First-principles data

The (111) surface of InAs (F-43m) (21.2 Å slab, with a stepped cut in a cell of 8.64 × 8.64 Å at 60°, on one of the slab's two faces, for the As atom 0.07 Å below the outermost atom) was studied in DFT (r2SCAN) (remark: may depend on the slab's thickness), where its Bader charge equals -0.61 e and its shortest As-In distance equals 2.598 Å. The (111) surface of Ge (No. 227) (29.5 Å slab, cut between atomic planes 2.46 Å apart, reconstructed in a cell of 4.02 × 6.96 Å, on one of the slab's two faces, for the Ge atom 1.47 Å below the outermost atom) was studied in DFT (r2SCAN), where its Bader charge (the lower of its 2 distinct values) equals -0.02 e, its Bader charge (the higher of its 2 distinct values) equals 0.02 e, its shortest Ge-Ge distance (the lowest of its 3 distinct values) equals 2.433 Å, its shortest Ge-Ge distance (the 2nd lowest of its 3 distinct values) equals 2.436 Å and its shortest Ge-Ge distance (the highest of its 3 distinct values) equals 2.465 Å. The (311) surface of Pt (No. 225) (Pt atom 0.89 Å beneath the outermost atom of a slab with a stepped cut, thickness 15.4 Å, in-plane cell 2.79 Å × 9.24 Å) was studied in DFT (r2SCAN) (remark: a lower, probably false magnetic state was set aside), where its Bader charge equals -0.01 e and its shortest Pt-Pt distance equals 2.666 Å.